Simulation summary

Compound; Space group; Theory; CIE L*; Redness (a*); Color parameter b*; Chroma in the CIE L*a*b* colour space
Sc₅SbTe₄; I4/m, no. 87; r²SCAN+rVV10; 57; 2; -8; 8